Computed values

Formula & Symmetry & Functional & Result & experiment \\
\hline
2H-MoSe$_{2}$ & - & r2SCAN+rVV10 & energy of formation -0.76 eV per atom & formation enthalpy -234.4 kJ/mol, or -0.8098 eV/atom (298 K, fluorine combustion calorimetry) \\
K2IrH6 & Fm-3m & DFT-r2SCAN & energy of formation -0.23 eV per atom & - \\
YHSe & P$\bar{6}$m2 & perturbation theory (r2SCAN) & electronic permittivity, as AMSET was given it 7.8 & - \\
actinium aluminum silicide AcAlSi$_{2}$ & P$\bar{3}$m1 & DFT-PBEsol & resistivity at 300 K 25.9 μΩ cm & - \\